Simulation summary

Formula & Symmetry & System & Functional & Remark & Result \\
\hline
thallium indium fluoride (TlIn$_{2}$F$_{7}$) & Immm & (001)-oriented surface & r²SCAN+rVV10 & - & E$_{surf}$ 0.51 J/m² \\
Cs$_{3}$BC$_{7}$ & C222$_{1}$ & - & r²SCAN+rVV10 & - & average volume per atom 31.6 A^3/atom \\
(001) AlV(P$_{2}$O$_{7}$)$_{2}$ surface & P$\bar{1}$ & - & r²SCAN+rVV10 & about 1.7 eV less on a face of like energy & electron affinity E$_{ea}$ calculated with a semilocal XC functional 8.51 eV; ionization energy (IE) calculated with a semilocal XC functional 10.24 eV \\
ordered InAs$_{0.25}$P$_{0.75}$ & I$\bar{4}$2m & - & HSE06+D3 & - & E$_{f}$ -0.29 eV/atom \\
barium strontium indium oxide (Ba$_{5}$SrIn$_{4}$O$_{12}$) & Cmmm & - & HSE06 & - & computed band gap E$_{g}$ 2.19 eV \\
ErW$_{7}$Ir$_{2}$ intermetallic & P4/mmm & element: Ir & r2SCAN & - & surface energy of the most stable facet and termination 1.80 J/m²; work function ϕ of the energetically favoured termination of the easiest-to-form crystal face 2.19 eV; Ir fraction of the lowest-energy surface in top view 50 % \\
Ru$_{3}$Zn intermetallic & Pmma & - & LDA & - & average volume per atom 13.0 A^3/atom \\
ScHfCN & P4/mmm & dilute-limit Cu incorporation & r2SCAN & - & ΔH$_{sol}$(Cu) 1.62 eV; enthalpy of solution of Cu at saturation 1.94 eV; change in crystal volume on incorporating a single copper impurity 11.3 Å3; change in heat of solution ΔH$_{sol}$ on going from the elemental reference to saturation 0.32 eV \\
silver palladium sulfide (AgPd$_{3}$S$_{4}$) & P2/m & (001)-oriented surface, slab: large & r2SCAN & - & H adsorption energy (r2SCAN) -0.04 eV; S adsorption energy (r2SCAN) -0.04 eV; E$_{ads}$(H) − E$_{ads}$(S) (r2SCAN) 0.00 eV \\
La3InO6 & R3 & - & r2SCAN & - & net magnetic moment μ 0.00 μB/atom \\
magnesium titanium oxide (Mg$_{2}$Ti$_{7}$O$_{15}$) & P2$_{1}$/m & - & r2SCAN & - & ρ 3.77 g/cc; energy relative to the most stable decomposition products -1 meV/atom; cohesive energy 6.55 eV/atom; DOS at E$_{F}$ 0.17 per eV per atom \\
zinc beryllium sulfide (ZnBe$_{2}$S$_{3}$) & P3$_{1}$ & - & r2SCAN & - & modulus of rigidity (G) 55 GPa; Young's modulus E 137 GPa \\
AlSi$_{2}$S & R$\bar{3}$m & - & HSE06 & - & computed band gap E$_{g}$ 1.14 eV \\
SbTe2 & P-3m1 & - & r²SCAN+D4 & - & average volume per atom 32.1 A^3/atom \\
rubidium aluminum oxide (Rb$_{3}$AlO$_{3}$) & P$\bar{1}$ & (10$\bar{1}$)-oriented surface & r2SCAN & - & E$_{surf}$ 0.31 J/m² \\
zirconium tungsten carbide (ZrWC$_{2}$) & R$\bar{3}$m & - & r2SCAN & - & modulus of rigidity (G) 213 GPa; Young's modulus E 519 GPa \\